Simulation summary

- nickel monosilicide (Pmmn, orthorhombic), at 4 GPa: DFT (PBE) maximum distance from Ni to its first-shell neighbors 2.658 Å, volume change -2.285 %
- CoAgCu4 (R-3m, rhombohedral): r2SCAN meta-GGA net magnetic moment μ 0.3 μ_B/atom
- ordered HfSi0.5Ge0.5 (Pmmm, orthorhombic): PET-OMAD-S (machine-learned potential) lowest ω_opt(Γ) (< 0 if imaginary) 82.75 cm^-1
- SrMn3V4O12 (C2/m, monoclinic): r2SCAN meta-GGA net magnetic moment μ 0.2 μ_B/atom
- ordered Mg0.5Zn0.5O (Cm, monoclinic), -2.4% uniaxial strain along [010]: r2SCAN meta-GGA effective mass of electrons 0.30 m₀
- GeSiO4 (Cmmm): PET-MAD-S 1.6 (machine-learned potential) lowest ω_opt(Γ) (< 0 if imaginary) 199.6 cm^-1
- ordered Hf0.5Zr0.5NiSn (R3m, rhombohedral), -1% uniaxial strain along [0001]: GW (G₀W₀@PBE) calculated band gap 0.8 eV
- HfZrGe2O8 (I-4), -1.5% biaxial strain in the (001) plane: MACE-MPA-0 (machine-learned potential) energy difference ΔE with respect to the unstrained lattice 6.547 meV/atom, average of the two in-plane principal stresses (tension taken as positive) -6.514 GPa